Calculated properties

When TiTeSe (P3m1) is calculated with optB86b-vdW, the crystallographic density Dx is 5.83 g/cm³, the decomposition energy ΔEd (compound minus competing phases) is -8 meV atom⁻¹ and the DOS at the Fermi level is 0.42 per eV per atom. As measured, TiTeSe (CdI2 type, P-3m1) has a density of 5.79 g/cm³ (X-ray diffraction).
We ran DFT (r2SCAN) on CaRh6GeSb3 (P-6m2) and found that its crystallographic density Dx is 9.53 g/cm³, its decomposition energy ΔEd (compound minus competing phases) is -2 meV atom⁻¹, its energy of cohesion is 4.84 eV per atom and its DOS at the Fermi level is 0.45 per eV per atom.